DFT results

The ligand transfer O* + PCl3 → O-PCl2* + Cl*, which hands Cl to a top Hf atom (originally bonded to 6 O) on unmodified (-111) face of monoclinic-phase HfO<sub>2</sub> (1.31 nm² supercell) was studied in r2SCAN+rVV10, where its chlorine-hafnium distance in the transition-state geometry, for the bond that forms equals 4.07 Å, its phosphorus-oxygen distance in the transition-state geometry, for the bond that forms equals 1.64 Å, its phosphorus-chlorine distance in the transition-state geometry, for the bond that breaks equals 2.61 Å and its lower bound on the imaginary-mode wavenumber of the transition state equals 154 cm⁻¹.